At the HSE level, Hf2SnBi3 (P-4m2) shows a volume of 25.6 Å³/atom.

At the HISS+SOC level, Pt5Au (Cmmm, orthorhombic) shows a density of states within about 0.2 eV of the Fermi level of 0.721 states/eV per atom.

According to GGA-PBEsol, ZrAgAl (I4mm, tetragonal) has an elastic constant C13 of 93.02 GPa, an elastic constant C33 of 163.4 GPa, an elastic constant C44 of 81.75 GPa, a Drude plasma energy (mean over directions) of 4.135 eV, a Drude plasma energy (in the basal plane) of 4.317 eV and a Drude plasma energy (along c) of 3.743 eV.

At the AM05 level, L12 CrNi3 (uniaxial strain ε = +2% along [001]) shows a volume of 10.7 Å³/atom.

According to r2SCAN+D3(BJ), ZnAsS3 (C2/m, monoclinic) (+1.5% biaxial strain in (001), no Poisson relaxation) has a computed smallest direct gap of 1.969 eV.

At the DSH level, HfSn2S6 (P-3m1, trigonal) shows a computed smallest direct gap of 2.843 eV.

At the GGA-PBEsol level, BaPt3Si2 (P6/mmm, hexagonal) shows a formation energy of -0.81 eV/atom.

At the rev-vdW-DF2 level, tetragonal BiOI (P4/nmm) shows a formation energy of -1.23 eV/atom.

At the rev-vdW-DF2 level, arsenic sulfoiodide (P3m1, trigonal) shows a volume of 26.7 Å³/atom.

At the PBEsol+SOC level, moncheite (platinum ditelluride) shows a density of states within about 0.2 eV of the Fermi level of 0.436 states/eV per atom and a mean Fermi velocity of 5.454 10⁵ m/s.

At the GGA-PBEsol level, K2InScS4 (P-3m1, trigonal) shows a formation energy of -1.38 eV/atom.

According to GGA-PBEsol, Rb2Sc2F4Br3Cl (I4mm, tetragonal) has a computed smallest direct gap of 3.656 eV.

According to LDA, CaBiAsO6 (P312, trigonal) has an elastic Debye temperature of 424.4 K.

At the GGA-PBEsol level, LaPtCu2 (R3m, rhombohedral) (lattice parameters set to LaNiCu2 values) shows a lowest optical phonon at the zone centre (negative if imaginary) of 94.47 cm⁻¹.

According to r²SCAN, GaAl4N2P3 (I-4m2, tetragonal) has a volume of 15.8 Å³/atom.

According to r2SCAN+D3(BJ), Li2BeGeSe4 (I-4, tetragonal) has a mean electronic relative permittivity of 5.475, a long-wavelength refractive index (mean over directions) of 2.340 and a birefringence (extraordinary less ordinary index) of 0.096.

At the LDA level, Ni2GaAl (P4/mmm, tetragonal) shows a volume of 11.5 Å³/atom.

According to SevenNet-l3i5 (machine-learned potential), Cu2ZnGeSe4 (I-4) has a lowest optical phonon at the zone centre (negative if imaginary) of 55.87 cm⁻¹.

At the PBEsol+D3(BJ) level, MgCdZn2S4 (P-42m, tetragonal) shows a volume of 20.7 Å³/atom.

According to r²SCAN, CrMo4 (R-3m, rhombohedral) has a lattice constant a of 4.383 Å, a lattice constant c of 13.40 Å, a density of 9.742 g/cm³ and a mean distance to the nearest neighbour of 2.669 Å.

At the PBEsol+SOC level, inverse Heusler Mn2FeGa (F-43m, cubic) (-2% (001) biaxial strain) shows a density of states within about 0.2 eV of the Fermi level of 1.573 states/eV per atom, a largest spin moment on one atom of 2.021 μB and a largest orbital moment on one atom, in size of 0.067 μB.

At the HISS level, MgMnCo4Au2N2 (I4/mmm, tetragonal) shows a density of states within about 0.2 eV of the Fermi level of 0.281 states/eV per atom, a spin polarisation near the Fermi level of -33.26 % and a largest spin moment on one atom of 3.630 μB.

At the r²SCAN level, molybdenum mononitride (R3m, rhombohedral) shows a resistivity from phonons at 300 K (in the basal plane) of 16.39 μΩ cm, a resistivity from phonons at 300 K (along c) of 132.4 μΩ cm, an electron-phonon coupling constant λ of 0.888 and an electrons' mean free path at 300 K of 3.482 nm.

At the EAM (force field) level, PtAu3 (C2/m, monoclinic) shows a lowest optical phonon at the zone centre (negative if imaginary) of 51.41 cm⁻¹.